α-Al2O3 (R-3c), interstitial W, charge +1, spin 1/2, about Ci symmetry, nucleus: W with 6 O at 2.13 to 2.15 Å and 2 Al at 2.28 Å, part of the defect and with the most spin; HSE06 (remark: transition-metal guests' couplings missed their lab check; much of the isotropic part may be the PAW potential's error; the PAW potential made test molecules' isotropic parts too large; the orbital term is left out, and may be large; the isotropic part lacks core polarization; in a test radical the isotropic part was over 25% off the all-electron value); principal ¹⁸³W hyperfine value (smallest in size) -143 MHz; principal ¹⁸³W hyperfine value (middle in size) -191 MHz; principal ¹⁸³W hyperfine value (largest in size) -225 MHz